| Formula | Space group | Case | Theory | Remark | Result |
|---|---|---|---|---|---|
| Mo(110)-(2×1) with 0.5 ML of O in threefold hollow sites | - | C atom (bonded to 3 H and S) of intact adsorbed MeSO3H, coverage 0.89 per nm² | r²SCAN ΔSCF on r²SCAN+rVV10 geometries | its lab check passed, but had no case like this; at best metastable, as a reacted form is lower | C 1s BE (vs. EF, one-point calibration to experiment) 285.79 eV |
| Cl⁻ production by DEA to gas-phase ZrF2Cl with ZrF2 as the neutral fragment | - | - | ωB97M-V//ωB97X-D3(BJ) | not checked against measurements; a ground state's spin is unsure | thermochemical onset at 0 K 1.81 eV |
| Hf | P63/mmc, no. 194 | Zr replacing Hf at the I2 fault, (0001) plane, | r2SCAN | not checked against measurements | segregation energy at the site closest to the fault plane (negative = bound) -0.024 eV |
| substitutional Pt at a site 2.3 Å below the Pd(111) surface | - | - | rev-vdW-DF2 | this method missed its lab check on pure metals | substitution energy of Pt for Pd relative to bulk Pt and bulk Pd -0.06 eV; E_segr from a like site at 4.5 Å depth to this site (negative if exothermic) 0.04 eV |
| isolated neutral F–Ca atom pair | - | lowest electronic state found, head-on collision, by centre-of-mass energy | scalar-relativistic ωB97M-V | not checked against measurements | apsis of the collision at 1 eV 1.392 angstrom; apsis of the collision at 3 eV 1.339 angstrom; apsis of the collision at 10 eV 1.209 angstrom; apsis of the collision at 30 eV 1.006 angstrom; apsis of the collision at 100 eV 0.766 angstrom; apsis of the collision at 300 eV 0.575 angstrom |
| the gas-phase reaction V(NtBu)(NH2)3 → V(NtBu)(NH2)2 + NH2 | - | - | a collision-limit estimate on CCSD(T)//PBE0-D3(BJ) | not checked against measurements | log₁₀ of the upper-bound high-pressure-limit rate coefficient in s⁻¹ at 200 °C -16.3; log₁₀ of the upper-bound high-pressure-limit rate coefficient in s⁻¹ at 300 °C -10.1; log₁₀ of the upper-bound high-pressure-limit rate coefficient in s⁻¹ at 400 °C -5.8 |
| Si2N2O | Cmc21, no. 36 | pair made of aluminum on the silicon site and hydrogen at an interstitial site, charge -1, spin 1/2, about C1 symmetry, nucleus: Al with 1 O at 1.71 Å and 3 N at 1.83 to 1.84 Å, part of the defect, 3.29 Å from the atom with the most spin | DD-PBE0 on HSE06 geometries | this charge is never the stable one | e²qQ/h of ²⁷Al 2.56 MHz; Voronoi atomic spin population ρ 0.000 electrons |
| unsupported 16-cation-layer Hf0.5Zr0.5O2 (011) slab cleaved from the monoclinic P21/c phase | - | Hf and Zr in alternate planes, bare | r²SCAN+rVV10 | the same calculation in HSE06 missed its lab check; the k-mesh can miss a band edge | bulk-based ionization potential (IP) of the surface with higher E_vac 6.33 eV; bulk-referenced ionization potential on the side with the lower vacuum level 6.29 eV |
| monoclinic P21/c ZrO2 with 12.5% cation-site In doping and 3.12% of O sites vacant for charge compensation | - | stress-free, one quasi-random Zr28In4O62 cell | LDA | not checked against measurements | shortest pseudocubic lattice parameter 5.121 angstrom; intermediate pseudocubic lattice parameter 5.161 angstrom; largest pseudocubic lattice parameter 5.276 angstrom |
| Pca2₁ Hf0.5Zr0.5O2 with 6.25% Al on cation sites, compensated by vacancies on 1.56% of O sites | - | (111) film at +1% biaxial strain, one quasi-random Hf15Zr15Al2O63 cell, uniform polarization reversal with the polar and spacer layers swapping roles | r2SCAN | not checked against measurements; another path to the same state is lower | polarization switching barrier 43.4 meV per formula unit |
| OH-terminated amorphous Al2O3 (7.2 OH nm⁻²) | - | B2H6 adsorbed, 1.11 nm² cell | r²SCAN+rVV10 | not checked against measurements; includes a surface proton's move; one patch of a glass that a learned potential made; the slab has a lower form | E_ads of the molecule (negative = bound) -0.53 eV |
| the gas-phase dissociative ionization e⁻ + SnMe(NH2) → Sn(NH2) + CH3⁺ + 2 e⁻ | - | - | r²SCAN-D4//ωB97X-D3(BJ) | not checked against measurements | thermochemical onset at 0 K 12.41 eV |
| pristine NiSi(010) in the Pnma setting with b as the smallest lattice parameter | - | surface Si atom (bonded to H, 4 Ni and Si; 0.1 Å above the adsorbate-free surface's top heavy atom; one of 2 alike) beside reacted Si2H6 (split into H4Si2 (on Ni) and 2 × H (on Si)), coverage 0.89 per nm² | r²SCAN on r²SCAN+rVV10 geometries | the thin slab distorts; the surface is metastable, as it has a lower form; other products may be lower | ground-state QTAIM charge of Si 0.91 e; Bader charge on core-ionised Si, counting the hole's positive charge 0.00 e; full span of initial-state Si 2p3/2 XPS shifts within the set of like atoms (highest − lowest) 0.25 eV |
| *TaCl5 + *AlH2 → *TaCl4 + *AlH2Cl on Al-terminated Al3Ta(110) | - | - | harmonic transition-state theory on r²SCAN+rVV10//rev-vdW-DF2 | the same calculation in rev-vdW-DF2 missed its lab check on barriers; the program warned about an electronic state | log10 of the reverse reaction rate per site in s⁻¹ at unit coverages and 300 °C -1.0 |
| aqueous cleavage of the Si-O bond of SiF-O at a corner of the cage Si4O6, whose other corners bear H (a cluster model of SiO2) by HF2⁻ | - | 3 further explicit waters, etchant at 1 mol/L, associative path | PBE0-D3(BJ)/SMD//B3LYP-D4 | this method missed its lab check | G_rel of the reactant complex (RC) at 25 °C, with the infinitely separated reactants set to zero 33.9 kJ/mol; ΔG_TS1 relative to the sum of the isolated reactants (Si–F bond making, T = 25 °C) 37.7 kJ/mol; Gibbs free energy of the first intermediate (adduct) relative to the separated reactants at 25 °C -6.4 kJ/mol; G(TS2) − G(separated reactants) for the Si–F bond-forming and H-transfer step at 25 °C 6.1 kJ/mol; free energy of intermediate 2 (an adduct) with respect to the isolated reactants at 25 °C -23.3 kJ/mol; G(product complex) − G(separated reactants) at 25 °C -83.3 kJ/mol |
| beta-Si3N4 | P63/m, no. 176 | pair made of germanium on the silicon site and oxygen on the nitrogen site, charge 0, spin 1/2, on the N site with 3 Si at a mean 1.73 Å, about Cs symmetry, nucleus: Si with 4 N at 1.71 to 1.74 Å, 2.9 Å from the atom with the most spin, mean of 2 alike | HSE06 | this charge is never the stable one; the isotropic part lacks core polarization | smallest-magnitude principal value of the ²⁹Si hyperfine tensor 3.77 MHz; intermediate-magnitude principal value of the ²⁹Si hyperfine tensor 4.86 MHz; largest-magnitude principal component of A(²⁹Si) 5.29 MHz |